{"formula": "gas-phase dissociation W(CO)5(py)⁺ → W(CO)5 + pyridine⁺", "case": "py: pyridine", "xc": "ωB97M-V//ωB97X-D3(BJ)", "remark": "not checked against measurements; far from the other functionals", "E_diss at 0 K [eV]": 3.86}
{"formula": "the gas-phase dissociation NiMe2(tmeda)⁻ (in loosely held pieces) → NiMe(tmeda) + CH3⁻", "case": "tmeda: tetramethylethylenediamine", "xc": "ωB97M-V//ωB97X-D3(BJ)", "remark": "not checked against measurements", "E_diss at 0 K [eV]": 2.05}
{"formula": "gas-phase dissociation Ti(CH2tBu)Cl3⁻ → Ti(CH2tBu)Cl2⁻ (rearranged) + Cl", "xc": "ωB97M-V//ωB97X-D3(BJ)", "remark": "not checked against measurements", "E_diss at 0 K [eV]": 4.87}
{"formula": "gas-phase dissociation ScH(NEtMe)2⁺ (rearranged) → ScH(NEtMe)⁺ + NEtMe", "xc": "ωB97M-V//ωB97X-D3(BJ)", "remark": "not checked against measurements", "E_diss at 0 K [eV]": 2.19}